DFT results

Task: estimate the r2SCAN on r2SCAN+rVV10 geometries result for a surface Mo atom (bonded to 10 Mo, and to O of the adsorbate; 0.1 Å above the adsorbate-free surface's top heavy atom; one of 3 alike) beside intact adsorbed Si(OEt)4 on bare Mo(110) slab (coverage = 0.89/nm2) (remark: partly dissociated, with a bond stretched by over 18%).
Answer: atoms-in-molecules (AIM) charge on Mo in the ground state 0.21 e, final-state Bader charge of Mo, including the core-hole charge -0.22 e and initial-state Mo 3d5/2 CLS range over like atoms (max − min) 0.14 eV